DFT results

## hafnium zirconium niobium nitride (Hf₂ZrNbN₄) in P6̄m2
r²SCAN results
resistivity at 300 K: 46.6 μΩ cm

## ZrTiSi2 in Pmc21
GGA-PBEsol results
resistivity at 300 K: 21.8 μΩ cm

## VMo3N4 in P-6m2, +1.2% shear strain between [0001] and [1-100]
GGA-PBEsol results
resistivity at 300 K: 18.3 μΩ cm

## PdSn intermetallic in P6₃/mmc, same cell size and shape as AuSn
r²SCAN results
resistivity at 300 K: 16.1 μΩ cm

## VSn intermetallic in I4/mmm
r²SCAN results
resistivity at 300 K: 56.4 μΩ cm

## Zr₂InMg intermetallic in P4/mmm, same cell size and shape as Zr₂InAl
r²SCAN results
resistivity at 300 K: 31.5 μΩ cm

## ruthenium rhodium gallium germanide (RuRhGaGe) in F4̄3m
r²SCAN results
resistivity at 300 K: 19.9 μΩ cm

## ZrPtZn intermetallic in Cmcm
r²SCAN results
resistivity at 300 K: 39.2 μΩ cm

## RuCuP in F-43m
r²SCAN results
resistivity at 300 K: 14.3 μΩ cm

## EuGe2-type barium disilicide, -1.5% equibiaxial strain in (0001)
r²SCAN results
resistivity at 300 K: 31.2 μΩ cm

## VTa₃CN₃ in P3m1, same cell size and shape as VW₃CN₃
GGA-PBEsol results
resistivity at 300 K: 22.5 μΩ cm

## Y₃RhIn₂Al₃ intermetallic in P6̄2m
GGA-PBEsol results
resistivity at 300 K: 26.9 μΩ cm

## CaZnSn intermetallic in P4/nmm
r²SCAN results
resistivity at 300 K: 48.8 μΩ cm

## strontium ruthenium cobalt arsenide (SrRuCoAs₂) in I4̄m2
r²SCAN results
resistivity at 300 K: 40.1 μΩ cm

## barium nickel silicide (Ba₂NiSi₃) in Pmm2
r²SCAN results
resistivity at 300 K: 67.0 μΩ cm

## La2PdPt in Amm2
r²SCAN results
resistivity at 300 K: 21.6 μΩ cm